compound & symmetry & method & remark & result \\
\hline
cubic thallium & #225 & WC & - & DOS near EF (about ±0.2 eV) 0.568 states/eV per atom; orientationally averaged unscreened plasma frequency 9.184 eV; direction-averaged ρλ 7.880 10⁻¹⁶ Ω m² \\
D019 GaTi3 & - & TPSS & doubtful & DOS near EF (about ±0.2 eV) 0.734 states/eV per atom \\